DFT results

| Crystal | Space group | System | Method | Remark | Result |
|---|---|---|---|---|---|
| Heusler Co2TiAl | Fm-3m, no. 225 | (110) surface | RPBE | - | adsorption energy of H by RPBE -0.799 eV |
| Y2Ni2In | P4/mbm, no. 127 | (211) surface, slab: large | r2SCAN | - | adsorption energy of O by r2SCAN -2.159 eV |
| PrThN2 | P4/mmm | - | r2SCAN | - | density 9.56 g/cm³; energy above competing phases 36 meV/atom; states at Fermi level 0.27 per eV per atom |
| Ta3Re | Fm-3m, no. 225 | - | r2SCAN | - | volume 16.9 Å³ per atom |
| NiPd2Te2 | P63/mmc, no. 194 | - | r²SCAN+rVV10 | the magnetic order is undecided | net magnetic moment 0.04 μB per atom |
| Y2Co2Al | Immm, no. 71 | - | r²SCAN+rVV10 | - | shear modulus 32 GPa; Young's modulus 86 GPa |
| RhAu4 | I4/m, no. 87 | (231) surface | r²SCAN+rVV10 | - | surface energy 1.56 J/m² |
| CrB2 (chromium diboride) | R-3m, no. 166 | (01-15) surface | r2SCAN | - | surface energy 2.72 J/m² |
| ZrMnPt6 | P4/mmm, no. 123 | - | r2SCAN | - | surface energy of the lowest termination of the easiest face 1.84 J/m²; work function of the lowest termination of the easiest face 5.24 eV |
| chalcopyrite silver gallium selenide | - | V_Se^0 defect, Se-rich regime | HSE06 | - | formation energy 2.79 eV |
| Ca5Ga6O14 | Cmc21, no. 36 | - | r²SCAN+U, scaled to measurement | - | energy of Mn²⁺'s emission from r2SCAN+U 1.94 eV |
| VCoGe | Pnma, no. 62 | (210) surface | r2SCAN | - | work function 4.78 eV |